Simulation summary

Compound & Case & Functional & Remark & Energy of the 0/-1 transition level relative to the valence-band edge of GaN [eV] \\
\hline
dangling bond on a Ga atom bonded to three N, with Br added, near the interface of SiO2 on the polar orientations of GaN & 0.7 Å into the GaN from its (0001) gallium-face interface with SiO2 (interface 1) & HSE & one site in one model; one charge is only metastable; a lower structure may be missing; the passivant doesn't stay bonded at the defect; the defect moves or rebonds away from this site; this method missed its lab check & 3.60 \\